α-Al2O3, nearest-neighbor Mg(Al)–Mg(Al) pair, charge 0, spin 1, about Ci symmetry, nucleus: Al with 6 O at 1.83 to 2.01 Å, 1.84 Å from the atom with the most spin, mean of 2 alike by HSE06 -> ²⁷Al quadrupolar coupling constant 2.89 MHz, nuclear quadrupole coupling asymmetry η 0.72, N↑ − N↓ in the atom's Voronoi cell -0.008 electrons, integrated s spin density inside the atomic PAW sphere -0.003 electrons, p-projected spin magnetization within the atom's PAW sphere -0.005 electrons, Nd↑ − Nd↓ in the atom's PAW sphere -0.002 electrons